Computed values

Compound, Symmetry, Functional, Atomic volume [Å3/atom]
CsKPRb, P63mc, PBEsol, 39.8
SrMg3Ge8O20, Pm, PBEsol, 10.5
MoSe3Te3Ti2, P3m1, rev-vdW-DF2, 23.6
AsLiNa2Se4, I-4, PET-OMat-S (machine-learned potential), 26.5
AgCuZnSiTe4, I-4, SCAN+rVV10, 27.4
NiW4, I4/m, MACE-MPA-0 (machine-learned potential), 15.2
ScZnAlSn, Pmmm, r2SCAN, 18.6
Ta3Ti3In2, I4mm, HSE06, 18.4